Crystal & Symmetry & System & Theory & Remark & Result \\
\hline
a-In–Ga–Zn–O with cation ratio In:Ga:Zn = 1:3:2 & - & Ga atom (bonded to 4 O; 3.66 Å from the defect) at an O vacancy holding one H (charge +1; as H on metal; the missing O was bonded to 1 Ga and 3 Zn; nearest metals Zn at 1.9 Å, Zn at 1.9 Å, Ga at 2.4 Å, Zn at 3.0 Å and Ga at 3.4 Å) & LAK on r2SCAN geometries & such values missed their lab check; a learned potential made the glass & C_Q(⁷¹Ga) -19.7 MHz \\
amorphous In-Ga oxide (In:Ga = 1:2) & - & Ga atom (bonded to 5 O; to 4 O without the defect; 2.44 Å from the defect) at an O vacancy holding two H (charge +2; as one H on metal and a hydroxyl; the missing O was bonded to 1 In and 2 Ga; nearest metals Ga at 1.9 Å, In at 2.2 Å, Ga at 2.5 Å, Ga at 2.8 Å and Ga at 3.6 Å) & r2SCAN & such values missed their lab check; a learned potential made the glass & C_Q(⁷¹Ga) -16.5 MHz; quadrupolar asymmetry parameter η$_Q$ 0.60 \\
beta-Si$_3$N$_4$ & P6$_3$/m, No. 176 & sodium interstitial defect ($\mathrm{Na_{i}}$), defect charge +1, conc. 1E20 cm-3, w/o free-carrier scattering, directional avg. & HSE06 (partly with r2SCAN force constants) + T-matrix and Boltzmann transport & the same calculation in r2SCAN missed its lab check on dopants that give free carriers; the defect's scattering is probably a little low; this method makes the pure crystal's conductivity far too high; rough, as an atom is too loosely held to be harmonic & lattice thermal conductivity at room temperature with defect scattering from force-constant changes only (defect mass neglected) 146 W/(m·K) \\
alpha-Al$_2$O$_3$ & R$\bar{3}$c, No. 167 & manganese on the aluminum site ($\mathrm{Mn_{Al}}$), charge -1, spin 5/2, about C3 symmetry, nucleus: Al with 6 O at 1.80 to 2.00 Å, 3.16 Å from the atom with the most spin, mean of 3 alike & r2SCAN on HSE06 geometries & - & ²⁷Al C$_Q$ -4.05 MHz; N↑ − N↓ in the atom's Voronoi cell 0.003 electrons \\